First-principles data

- La10OSe14 (I41/acd): RPBE formation energy -2.06 eV per atom
- cubic CaRbF3: optB86b-vdW isotropic shear modulus 29.1 GPa, isotropic Young's modulus 73.8 GPa, isotropic Poisson's ratio 0.267, elastic constant C11 116 GPa, elastic constant C12 21.5 GPa, elastic constant C13 21.5 GPa; vs measured: shear modulus = 27.28 GPa (perovskite, 298 K, Hill average of measured single-crystal constants, ultrasonic pulse), Poisson's ratio = 0.27 (perovskite, 298 K, Hill average of measured single-crystal constants, ultrasonic pulse)
- Mn2Ti (P63/mmc): MS2 spin moment of Ti 0.10 μB, spin moment of Mn 1.47 μB
- NaCl-type KI: r²SCAN+rVV10 highest phonon at Γ with LO-TO splitting 143 cm⁻¹, LO phonon at Γ 143 cm⁻¹; vs measured: zone-centre LO phonon = 141 cm⁻¹ (at 77 or 295 K)